{"formula": "CsRbCa2As2 (cesium rubidium calcium arsenide)", "sg": "P4mm", "xc": "r2SCAN+rVV10", "conduction-band density-of-states effective mass [m0]": 0.26, "CB effective density of states at 300 K [cm^-3]": 3.4e+18, "CB1–CB2 separation [eV]": 0.31, "effective mass of holes [m0]": 1.3, "hole density-of-states effective mass [m0]": 1.5, "hole effective density of states (Nv) at 300 K [cm^-3]": 4.8e+19}